Simulation summary

Ga₅AlN₆ (space group P31m, #157), neutral Ga-site vacancy (site 2 of 2), periodic cell with 36 atoms; PBE+D3(BJ); total spin moment per cell 3 Bohr magnetons; maximum spin magnetic moment on a single atom 0.240 Bohr magnetons
akimotoite (MgSiO₃), Bi substituting for Mg, substituted fraction x = 1/8; MACE-MPA-0 (machine-learned potential); substitution energy E_sub 6.90 eV
(110) Ru₂GaAl surface (space group P4/mmm, #123), d_slab = 4.2 Å; PBEsol; density of states N(E) averaged over approximately EF ± 0.2 eV 1.586 states/eV per atom
rh-In₂O₃; PBEsol+D3(BJ); formation energy per atom -1.71 eV atom⁻¹; vs expt.: formation enthalpy -925.92 kJ/mol (α, 298 K)
wakefieldite (YVO₄), (110) surface, d_slab = 7.5 Å; PBEsol; electron affinity 4.79 eV
La2Zn17 (space group R-3m), Zr substituting for La, 1 in 4; r2SCAN; substitution energy E_sub 1.26 eV
HfZrTiN₃ (space group Imm2, #44), neutral Ti-site vacancy, 30 atoms per supercell, pure elements as reference; PET-MAD-S 1.6 (machine-learned potential); defect formation energy 2.11 eV
(001) BeO surface (space group P4₂/mnm, #136), d_slab = 12.1 Å; RPBE+D3; VBM depth below vacuum 6.56 eV
NaAg₃C₂O₆ (space group P3̄m1, #164); r2SCAN; volume 12.8 Å³/atom
θ-TaN (space group P6̄m2, #187), neutral N self-interstitial, in the nitrogen-rich limit, using a cell of 36 atoms; PBE (remark: doubtful: it includes the strain energy of another functional's geometry); defect formation energy 4.76 eV
W₄Ni₃ (space group Fmm2, #42); PBE; density of states N(E) averaged over approximately EF ± 0.4 eV 0.834 states/eV per atom
(010) RhSi surface (space group P2₁/c, #14), d_slab = 4.6 Å; PBE; surface formation energy 1.62 J m⁻²
In₃GaSe₃S (space group P3m1, #156), Sb substituting for Se (site 2 of 3), substituted fraction x = 1/12; PBE+D3(BJ); substitution energy E_sub 1.66 eV
(110) TiMoGe₂Si₂ surface (space group F222, #22), d_slab = 4.2 Å; LDA (remark: doubtful: it includes the strain energy of another functional's geometry); surface formation energy 1.54 J m⁻²
MgAg₃, (111) slab, roughly 9 Å in thickness, outermost Ag sites occupied by Cd; RPBE; computed band gap 0.00 eV
CdSc₂Se₄ (space group P4̄2m, #111); MACE-MPA-0 (machine-learned potential); volume 30.7 Å³/atom